| formula | case | functional | remark | Hill bulk modulus [GPa] | Hill shear modulus [GPa] |
|---|---|---|---|---|---|
| Pb-doped polar orthorhombic ZrO2 (Pca2₁) with Pb on 6.25% of cation sites and charge-compensating vacancies on 3.12% of O sites | cell and ions relaxed to zero stress, single Zr30Pb2O62 SQS cell | DFT (r2SCAN) | not checked against measurements | 177 | 93 |
| Be-doped polar orthorhombic Hf0.5Zr0.5O2 (Pca2₁) with Be on 3.12% of cation sites and charge-compensating vacancies on 1.56% of O sites | cell and ions relaxed to zero stress, single Zr16Hf15BeO63 SQS cell | hybrid DFT (HSE06) | not checked against measurements | 203 | 104 |
| B-doped polar orthorhombic Hf0.5Zr0.5O2 (Pca2₁) with B on 6.25% of cation sites and charge-compensating vacancies on 1.56% of O sites | cell and ions relaxed to zero stress, single Hf15Zr15B2O63 SQS cell | hybrid DFT (HSE06) | not checked against measurements; uncertain, as one strain is very soft | 187 | 74 |
| polar orthorhombic (Pca21) Hf0.5Zr0.5O2 with Cd on 6.25% of the cation sites and compensating vacancies on 3.12% of the O sites | stress-free, one quasi-random Hf15Zr15Cd2O62 cell | r2SCAN+rVV10 | not checked against measurements | 210 | 99 |
| La/F co-substituted polar orthorhombic ZrO2, La at 6.25% of the cation sublattice and F at 3.12% of the anion sublattice | cell and ions relaxed to zero stress, single Zr30La2O62F2 SQS cell | DFT-PBEsol | not checked against measurements | 198 | 93 |
| tetragonal (P42/nmc) Hf0.5Zr0.5O2 doped with 3.12 at.% Ce (cation basis) | cell and ions relaxed to zero stress, single Zr16Hf15CeO64 SQS cell | r2SCAN+rVV10 | not checked against measurements | 200 | 75 |
| polar orthorhombic (Pca21) HfO2 with Sc on 6.25% of the cation sites and F on 3.12% of the anion sites | stress-free, one quasi-random Hf30Sc2O62F2 cell | DFT-PBEsol | not checked against measurements | 216 | 110 |
| cation-codoped polar orthorhombic ZrO2 containing Sc (6.25% of cation sites) and V (6.25% of cation sites) | cell and ions relaxed to zero stress, single Zr28Sc2V2O64 SQS cell | DFT-PBEsol | not checked against measurements | 166 | 81 |
| Al-doped polar orthorhombic HfO2 (Pca2₁) with Al on 18.8% of cation sites and charge-compensating vacancies on 4.69% of O sites | cell and ions relaxed to zero stress, single Hf26Al6O61 SQS cell | r2SCAN+rVV10 | not checked against measurements; the polar phase is strongly distorted; uncertain, as one strain is very soft | 158 | 63 |
| Ca-doped monoclinic HfO2 (P21/c) with Ca on 3.12% of cation sites and charge-compensating vacancies on 1.56% of O sites | cell and ions relaxed to zero stress, single Hf31CaO63 SQS cell | r2SCAN+rVV10 | not checked against measurements | 194 | 99 |
| monoclinic (P21/c) ZrO2 with V on 12.5% of the cation sites and compensating vacancies on 3.12% of the cation sites | stress-free, one quasi-random Zr27V4O64 cell | r2SCAN+rVV10 | not checked against measurements | 186 | 76 |
| monoclinic (P21/c) HfO2 with Sc on 3.12% of the cation sites and F on 1.56% of the anion sites | stress-free, one quasi-random Hf31ScO63F cell | r2SCAN+rVV10 | not checked against measurements | 194 | 103 |
| polar orthorhombic (Pca2_1) Hf0.5Zr0.5O2, Sn on 6.25% of cation sites, uncompensated O vacancies on 3.12% of O sites | cell and ions relaxed to zero stress, single Hf15Zr15Sn2O62 SQS cell | hybrid DFT (HSE06) | not checked against measurements | 187 | 100 |
| polar orthorhombic HfO2 (space group 29) with a cation-site Ce fraction of 9.38% | cell and ions relaxed to zero stress, single Hf29Ce3O64 SQS cell | r2SCAN+rVV10 | not checked against measurements | 223 | 112 |
| polar orthorhombic (Pca21) HfO2 with Ta on 6.25% of the cation sites and N on 3.12% of the anion sites | stress-free, one quasi-random Hf30Ta2O62N2 cell | r2SCAN+rVV10 | not checked against measurements | 229 | 121 |
| polar orthorhombic Hf0.5Zr0.5O2 (space group 29) with a cation-site Sn fraction of 12.5% | cell and ions relaxed to zero stress, single Hf14Zr14Sn4O64 SQS cell | hybrid DFT (HSE06) | not checked against measurements | 152 | 98 |
| polar orthorhombic (Pca21) HfO2 with Ti on 25% of the cation sites | stress-free, one quasi-random Hf24Ti8O64 cell | DFT (LDA) | not checked against measurements | 215 | 112 |
| polar orthorhombic (Pca21) ZrO2 with N on 6.25% of the anion sites and compensating vacancies on 3.12% of the O sites | stress-free, Zr32O58N4 cell | DFT-PBEsol | not checked against measurements; the polar phase is strongly distorted; a more distorted form of the stress-free polar phase is lower | 213 | 92 |
| La–Gd co-doped polar o-phase HfO2 (Pca2_1) with La on 3.12% and Gd on 3.12% of cation sites, compensated by vacancies on 1.56% of O sites | cell and ions relaxed to zero stress, single Hf30LaGdO63 SQS cell | r2SCAN+rVV10 | not checked against measurements | 212 | 111 |
| t-ZrO2 (space group P42/nmc) with 12.5% Ce placed in adjacent cation planes in turn, the planes perpendicular to b of the polar phase | unstrained Zr28Ce4O64 supercell | r2SCAN+rVV10 | not checked against measurements | 189 | 73 |
| Yb-doped, O-deficient tetragonal ZrO2 (P42/nmc) with Yb on 18.8% of cation sites and compensating vacancies on 4.69% of O sites | cell and ions relaxed to zero stress, single Zr26Yb6O61 SQS cell | r2SCAN+rVV10 | not checked against measurements; nearer to cubic than to tetragonal | 171 | 64 |
| orthorhombic Pca2₁ HfO2 with Zr on 75% of cation sites, the dopants ordered in consecutive neighbouring cation planes perpendicular to the polar phase's b axis | unstrained Zr24Hf8O64 supercell | hybrid DFT (HSE06) | not checked against measurements | 213 | 112 |
| Si-doped polar orthorhombic (Pca2_1) HfO2 with Si on 6.25% of cation sites, the dopants filling adjacent cation planes normal to the polar phase's c axis in turn | unstrained Hf30Si2O64 supercell | DFT (LDA) | not checked against measurements; uncertain, as one strain is very soft | 219 | 100 |
| monoclinic (P21/c) Hf0.5Zr0.5O2 with Gd on 6.25% of the cation sites, Sc on 6.25% of the cation sites and compensating vacancies on 3.12% of the O sites | stress-free, one quasi-random Hf14Zr14Gd2Sc2O62 cell | r2SCAN+rVV10 | not checked against measurements | 200 | 88 |